{"formula": "amorphous InGaZnO4 generated with a cooling rate of 270 K/ps", "case": "O atom (bonded to 1 In and 2 Ga; 3.64 Å from the defect) at interstitial H (charge -1; as a hydroxyl; nearest metals Ga at 2.2 Å, Ga at 2.3 Å, Ga at 2.6 Å, Zn at 2.7 Å and Ga at 2.8 Å)", "xc": "LAK on r2SCAN geometries", "remark": "such values missed their lab check; a learned potential made the glass; metals trap two of the electrons, and in HSE06 such forms are almost never as stable as charge +1; includes a lasting rearrangement of the glass", "quadrupole coupling C_Q of ¹⁷O [MHz]": 4.92}